First-principles data

formula & space group & theory & cell volume per atom [Å³ per atom] \\
\hline
CdMg₂S₂O & Cm & DFT-LDA & 19.0 \\
PdAl₂ & Fm3̄m & HSE06 hybrid DFT & 17.2 \\
ZrPtO4 & I41md & WC & 11.9 \\
high-temperature BaGeO₃ & - & HSE06 hybrid DFT & 17.2 \\
SrAgGa₃ & Fmm2 & DFT (PBEsol) & 20.8 \\
TaRhAl & Imma & GAM & 15.3 \\
Mg₂Hg₂ZnTe₅ & R3m & PET-OMat-S (machine-learned potential) & 34.5 \\
SrGaB2S2O4 & P-1 & HSE06 hybrid DFT & 13.8 \\